DFT results

Q: What does HSE06 on r²SCAN geometries give for an O vacancy (charge +1; the missing O was bonded to 1 Ga and 2 Zn; nearest metals Zn at 1.4 Å, Ga at 1.8 Å, Zn at 3.0 Å, Zn at 3.3 Å and Ga at 3.4 Å) in amorphous oxide of Ga and Zn in the atomic ratio 1:2 (remark: not checked against measurements; a learned potential made the glass; this form is never the stable one in HSE06)?
A: The second-moment width √M2 of the full In, Ga and H ESR hyperfine envelope is 79.8 mT, the overall ESR hyperfine broadening from In, Ga and H nuclei (standard deviation σ, single dominant nucleus excluded) is 0.7 mT and the unpaired-spin participation ratio relative to the cell size (about 160 atoms) is 0.035.

Q: What does HSE06 on r²SCAN geometries give for interstitial H (charge 0; as H on metal; nearest metals Zn at 1.8 Å, In at 2.4 Å, Zn at 2.6 Å, In at 2.7 Å and Zn at 2.8 Å) in underdense amorphous InGaZnO4 of density 5.24 g/cm³ (remark: not checked against measurements; a learned potential made the glass; the structure isn't a minimum in HSE06; this form is never the stable one in HSE06)?
A: The second-moment width √M2 of the full In, Ga and H ESR hyperfine envelope is 20.1 mT, the overall ESR hyperfine broadening from In, Ga and H nuclei (standard deviation σ, single dominant nucleus excluded) is 12.2 mT and the unpaired-spin participation ratio relative to the cell size (about 170 atoms) is 0.034.

Q: What does DFT (r2SCAN) give for interstitial H (charge 0; as H on metal; nearest metals Zn at 1.7 Å, Zn at 2.0 Å, Ga at 3.0 Å, Ga at 3.1 Å and Ga at 3.1 Å) in amorphous oxide of Ga and Zn in the atomic ratio 1:1 (remark: not checked against measurements; a learned potential made the glass; this form is never the stable one in HSE06)?
A: The second-moment width √M2 of the full In, Ga and H ESR hyperfine envelope is 13.9 mT, the overall ESR hyperfine broadening from In, Ga and H nuclei (standard deviation σ, single dominant nucleus excluded) is 1.4 mT and the unpaired-spin participation ratio relative to the cell size (about 160 atoms) is 0.049.

Task: estimate the HSE06 on r²SCAN geometries result for an O vacancy (charge +1; the missing O was bonded to 1 In and 2 Zn; nearest metals Zn at 1.7 Å, Zn at 2.0 Å, In at 2.4 Å, In at 3.4 Å and Zn at 3.6 Å) in amorphous oxide of In and Zn in the atomic ratio 1:1 (remark: not checked against measurements; a learned potential made the glass; the structure isn't a minimum in HSE06; it may ionize in a larger cell; this form is never the stable one in HSE06).
Answer: second-moment width √M2 of the full In, Ga and H ESR hyperfine envelope 15.9 mT, overall ESR hyperfine broadening from In, Ga and H nuclei (standard deviation σ, single dominant nucleus excluded) 11.0 mT and unpaired-spin participation ratio relative to the cell size (about 160 atoms) 0.043

Q: What does LAK on r²SCAN geometries give for an O vacancy (charge +1; the missing O was bonded to 1 In, 1 Ga and 2 Zn; nearest metals Zn at 1.8 Å, Zn at 2.1 Å, In at 2.1 Å, Ga at 2.4 Å and Zn at 3.5 Å) in amorphous In-Ga-Zn-O (In:Ga:Zn = 1:1:2) (remark: not checked against measurements; a learned potential made the glass; it may ionize in a larger cell; this form is never the stable one in HSE06)?
A: The second-moment width √M2 of the full In, Ga and H ESR hyperfine envelope is 20.9 mT, the overall ESR hyperfine broadening from In, Ga and H nuclei (standard deviation σ, single dominant nucleus excluded) is 11.6 mT and the unpaired-spin participation ratio relative to the cell size (about 160 atoms) is 0.065.

Q: What does LAK on r²SCAN geometries give for an O vacancy (charge +1; the missing O was bonded to 2 In and 1 Ga; nearest metals Ga at 1.9 Å, In at 2.0 Å, In at 2.7 Å, In at 3.3 Å and In at 3.5 Å) in amorphous oxide of In and Ga in the atomic ratio 2:1 (remark: not checked against measurements; a learned potential made the glass; it may ionize in a larger cell; this form is never the stable one in HSE06)?
A: The second-moment width √M2 of the full In, Ga and H ESR hyperfine envelope is 105.8 mT, the overall ESR hyperfine broadening from In, Ga and H nuclei (standard deviation σ, single dominant nucleus excluded) is 50.9 mT and the unpaired-spin participation ratio relative to the cell size (about 180 atoms) is 0.053.

Task: estimate the DFT (r2SCAN) result for an O vacancy (charge +1; the missing O was bonded to 3 Ga; nearest metals Ga at 1.7 Å, Ga at 1.9 Å, Ga at 2.2 Å, Ga at 3.4 Å and Ga at 3.5 Å) in amorphous In-Ga-Zn oxide (In:Ga:Zn = 1:3:2) (remark: not checked against measurements; a learned potential made the glass; this form is never the stable one in HSE06).
Answer: second-moment width √M2 of the full In, Ga and H ESR hyperfine envelope 60.5 mT, overall ESR hyperfine broadening from In, Ga and H nuclei (standard deviation σ, single dominant nucleus excluded) 14.8 mT and unpaired-spin participation ratio relative to the cell size (about 170 atoms) 0.042

Q: What does HSE06 on r²SCAN geometries give for interstitial H (charge 0; as H on metal; nearest metals Zn at 1.7 Å, In at 2.3 Å, In at 2.5 Å, In at 3.1 Å and Zn at 3.2 Å) in amorphous In-Ga-Zn-O (In:Ga:Zn = 5:1:6) (remark: not checked against measurements; a learned potential made the glass; the structure isn't a minimum in HSE06; this form is never the stable one in HSE06)?
A: The second-moment width √M2 of the full In, Ga and H ESR hyperfine envelope is 27.1 mT, the overall ESR hyperfine broadening from In, Ga and H nuclei (standard deviation σ, single dominant nucleus excluded) is 18.6 mT and the unpaired-spin participation ratio relative to the cell size (about 160 atoms) is 0.043.

Task: estimate the LAK on r²SCAN geometries result for an O vacancy (charge +1; the missing O was bonded to 1 Ga and 2 Zn; nearest metals Zn at 1.6 Å, Ga at 1.8 Å, Zn at 2.4 Å, Zn at 2.6 Å and Ga at 2.8 Å) in amorphous In-Ga-Zn-O (In:Ga:Zn = 1:3:6) (remark: not checked against measurements; a learned potential made the glass; this form is never the stable one in HSE06).
Answer: second-moment width √M2 of the full In, Ga and H ESR hyperfine envelope 70.7 mT, overall ESR hyperfine broadening from In, Ga and H nuclei (standard deviation σ, single dominant nucleus excluded) 3.8 mT and unpaired-spin participation ratio relative to the cell size (about 150 atoms) 0.046

Task: estimate the LAK on r²SCAN geometries result for an O vacancy holding one H (charge 0; as H on metal; the missing O was bonded to 3 Ga; nearest metals Ga at 2.2 Å, Ga at 2.4 Å, Ga at 2.6 Å, Ga at 3.1 Å and Ga at 3.3 Å) in Ga2O3 in the amorphous phase (remark: not checked against measurements; a learned potential made the glass; this form is never the stable one in HSE06).
Answer: second-moment width √M2 of the full In, Ga and H ESR hyperfine envelope 184.0 mT, overall ESR hyperfine broadening from In, Ga and H nuclei (standard deviation σ, single dominant nucleus excluded) 2.4 mT and unpaired-spin participation ratio relative to the cell size (about 180 atoms) 0.016

Task: estimate the LAK on r²SCAN geometries result for interstitial H (charge 0; as H on metal; nearest metals Zn at 1.8 Å, Zn at 2.3 Å, Ga at 2.5 Å, Ga at 2.9 Å and Ga at 3.1 Å) in amorphous oxide of Ga and Zn in the atomic ratio 5:1 (remark: not checked against measurements; a learned potential made the glass; this form is never the stable one in HSE06).
Answer: second-moment width √M2 of the full In, Ga and H ESR hyperfine envelope 21.1 mT, overall ESR hyperfine broadening from In, Ga and H nuclei (standard deviation σ, single dominant nucleus excluded) 2.4 mT and unpaired-spin participation ratio relative to the cell size (about 170 atoms) 0.024

Task: estimate the HSE06 on r²SCAN geometries result for an O vacancy (charge +1; the missing O was bonded to 3 Ga; nearest metals Ga at 1.7 Å, Ga at 2.0 Å, Ga at 2.1 Å, Ga at 2.8 Å and Ga at 3.4 Å) in amorphous In-Ga-Zn-O (In:Ga:Zn = 1:4:1) (remark: not checked against measurements; a learned potential made the glass; this form is never the stable one in HSE06).
Answer: second-moment width √M2 of the full In, Ga and H ESR hyperfine envelope 83.4 mT, overall ESR hyperfine broadening from In, Ga and H nuclei (standard deviation σ, single dominant nucleus excluded) 18.5 mT and unpaired-spin participation ratio relative to the cell size (about 170 atoms) 0.032

Q: What does DFT (r2SCAN) give for an O vacancy (charge +1; the missing O was bonded to 1 In and 2 Ga; nearest metals Ga at 1.8 Å, Ga at 2.0 Å, In at 2.1 Å, Ga at 3.6 Å and Ga at 3.6 Å) in amorphous oxide of In and Ga in the atomic ratio 1:5 (remark: not checked against measurements; a learned potential made the glass; this form is never the stable one in HSE06)?
A: The second-moment width √M2 of the full In, Ga and H ESR hyperfine envelope is 91.3 mT, the overall ESR hyperfine broadening from In, Ga and H nuclei (standard deviation σ, single dominant nucleus excluded) is 54.1 mT and the unpaired-spin participation ratio relative to the cell size (about 180 atoms) is 0.039.

Task: estimate the DFT (r2SCAN) result for an O vacancy (charge +1; the missing O was bonded to 1 In, 1 Ga and 1 Zn; nearest metals Ga at 1.7 Å, In at 2.1 Å, Zn at 2.4 Å, In at 3.5 Å and In at 3.5 Å) in amorphous In-Ga-Zn-O (In:Ga:Zn = 1:1:4) (remark: not checked against measurements; a learned potential made the glass; it may ionize in a larger cell; this form is never the stable one in HSE06).
Answer: second-moment width √M2 of the full In, Ga and H ESR hyperfine envelope 93.3 mT, overall ESR hyperfine broadening from In, Ga and H nuclei (standard deviation σ, single dominant nucleus excluded) 64.4 mT and unpaired-spin participation ratio relative to the cell size (about 160 atoms) 0.055

Q: What does HSE06 on r²SCAN geometries give for an O vacancy (charge +1; the missing O was bonded to 2 Ga and 1 Zn; nearest metals Zn at 1.6 Å, Ga at 1.7 Å, Ga at 2.7 Å, Ga at 3.2 Å and Ga at 3.5 Å) in amorphous oxide of Ga and Zn in the atomic ratio 2:1 (remark: not checked against measurements; a learned potential made the glass; this form is never the stable one in HSE06)?
A: The second-moment width √M2 of the full In, Ga and H ESR hyperfine envelope is 95.4 mT, the overall ESR hyperfine broadening from In, Ga and H nuclei (standard deviation σ, single dominant nucleus excluded) is 1.3 mT and the unpaired-spin participation ratio relative to the cell size (about 170 atoms) is 0.029.

Task: estimate the HSE06 on r²SCAN geometries result for an O vacancy holding one H (charge 0; as H on metal; the missing O was bonded to 1 In, 2 Ga and 1 Zn; nearest metals In at 1.8 Å, Ga at 2.0 Å, Zn at 2.2 Å, Ga at 2.5 Å and Ga at 3.5 Å) in amorphous In-Ga-Zn-O (In:Ga:Zn = 3:2:1) (remark: not checked against measurements; a learned potential made the glass; it may ionize in a larger cell; this form is never the stable one in HSE06).
Answer: second-moment width √M2 of the full In, Ga and H ESR hyperfine envelope 154.4 mT, overall ESR hyperfine broadening from In, Ga and H nuclei (standard deviation σ, single dominant nucleus excluded) 49.7 mT and unpaired-spin participation ratio relative to the cell size (about 170 atoms) 0.050